Calculated properties

## gas-phase dissociative electron attachment e⁻ + GaHMeCl → GaMeCl⁻ + H
ωB97M-V//ωB97X-D3(BJ) results
remark: not checked against measurements
thermochemical threshold energy at 0 K: 1.40 eV